Computed values

DFT (r2SCAN) predicts that Ti substituting for La in Ba2LaNbO6 in C2/m (1 in 4) (remark: doubtful: it includes the strain energy of another functional's geometry) has a substitution energy E$_{sub}$ of 1.0 eV.
DFT (PBEsol) predicts that TiWNi$_4$(100) surface in C2/m (7.7 Å slab) has a density of states within about 0.2 eV of the Fermi energy of 1.077 states/eV per atom.